r²SCAN ΔSCF on r²SCAN+rVV10 geometries run on hydroxylated α-Al2O3(0001), with 15.3 bridging OH per nm², Al atom (in C4H10AlO3; bonded to 2 C and O, and to 2 O of the surface) of the adsorbed product of the step O-AlEt2* + O3 → O-AlEt(CH2CH2-OOOH)* (earlier: AlEt3 monomer binds at O-H and loses Et as C2H6), coverage 0.73 per nm² (remark: its lab check passed, but had no case like this; its calibration, in a metal, may not carry over; the product may have lower forms) finished: Al 2p3/2 BE (vs. E_vac of the adsorbate-free surface, one-point calibration to experiment) = 77.21 eV